Crystal, Space group, Method, Result
Ga2InSbAs2, #8, HISS, computed Eg (direct) 0.901 eV
B7AlN8, #156, PBEsol, "minimum optical phonon frequency ω_min at the Γ point (imaginary modes negative) 126.8 cm^-1; lattice thermal conductivity at 300 K, averaged over x, y and z 260.1 W/m·K; κL perpendicular to c at 300 K 336.8 W/m·K; κph ∥ c at 300 K 106.8 W/m·K; isotopically pure lattice thermal conductivity κ_pure at 300 K, averaged over x, y and z 343.8 W/m·K"